First-principles data

formula, symmetry, system, experiment, theory, remark, result
Ti2Co2Ag, P4/mbm, on the lattice of Hf2Co2Ag, -, r²SCAN, -, calculated energy band gap 0.00 eV
In2Si2O7, C2/m, +0.8% uniaxial strain along [001], -, r²SCAN, doubtful, directionally averaged hole effective mass (harmonic mean) 2.297 mₑ
PuPt5, R3m, -, "PuPt5 (phase not stated): formation enthalpy -265 kJ/mol (298 K, Knudsen effusion mass spectrometry)", PBEsol, -, ΔHf -0.49 eV per atom
Mg2HgSnSe4, Pmm2, -, -, WC, -, ΔHf -0.82 eV per atom